According to HSE06 on HSE06+D3(BJ) geometries, an S atom (bonded to 1 O at 1.51 Å and 3 Mo at 2.36 to 2.40 Å; 1.5 Å from the defect's centre; 1.4 Å into the monolayer MoS2 from the interface) at an O dangling bond (backed by two Al) (charge +1; 0.1 Å into the amorphous Al2O3 from the interface) in a stack of amorphous Al₂O₃ film on a monolayer of MoS₂ (remark: one small model of the interface; includes a wider rearrangement of the stack; atoms move off their sites; the defect has rebonded away from its first site) has a net charge on S from ground-state IAO population analysis of 0.66 e.